Computed values

According to DD-r²SCANH, Ca₂Sc₃GaTe₈ (space group Pm, No. 6) has a calculated electronic band gap of 1.68 eV.

According to PBEsol+DMFT, MnIr5 (space group P2/m) has a calculated electronic band gap of 0.00 eV.

According to HSE06+D3(BJ), Sc₂SnSi₃O₁₁ (space group P1, No. 1) has a calculated electronic band gap of 5.29 eV.

According to optB88-vdW, La₂Rh₃Ge (space group R-3m, No. 166) (under biaxial strain of -1.5% in the (0001) plane) has a calculated electronic band gap of 0.00 eV.

At the WC level, ordered Sc₀.₅Al₀.₅N (space group I4₁/amd, No. 141) (P = 8 GPa) shows a calculated electronic band gap of 0.82 eV.

According to HSE06, SrIrIn₂ (space group Cmcm, No. 63) has a calculated electronic band gap of 0.00 eV.

According to DD-RSH-CAM, PbCd2ZnSe4 (space group Pm) (+1.2% biaxial strain in the (001) plane) has a calculated electronic band gap of 1.42 eV.

At the HSE06 level, ordered Mg₀.₅Cd₀.₅Se₀.₂₅Te₀.₇₅ (space group Fmm2, No. 42) shows a calculated electronic band gap of 2.23 eV.

In experiments on Ga0.5In0.5P (alloy, F-43m), the band gap is 1.98 eV. According to LDA (VWN), chalcopyrite InGaP2 (space group I-42d) has a calculated electronic band gap of 0.90 eV.

According to PBE0, HfTi₂GeO₈ (space group C2/m, No. 12) has a calculated electronic band gap of 4.15 eV.

At the HISS level, ordered In₀.₂Al₀.₈Sb₀.₂As₀.₈ (space group R3m, No. 160) shows a calculated electronic band gap of 1.68 eV.

At the DD-RSH-CAM level, Mg3Hf3Ir3In2Ga (space group Imm2) shows a calculated electronic band gap of 1.04 eV.

In the lab, unstrained PtGe2 (Pnnm) shows a band gap of 0 eV (metallic, no gap). According to HISS, platinum digermanide (PtGe₂) (space group Pnnm, No. 58) (under biaxial strain of -2% in the (001) plane) has a calculated electronic band gap of 0.00 eV.

According to PBEsol, Fe₂Ni₂Tl (space group R-3m, No. 166) has a calculated electronic band gap of 0.00 eV.

At the revM06 level, LiBiO₂ (space group C2/c, No. 15) shows a calculated electronic band gap of 4.31 eV.

At the HSE06 level, Cs2NaCdF6 (space group Fm-3m) (+2.4% biaxial strain in the (001) plane) shows a calculated electronic band gap of 0.00 eV.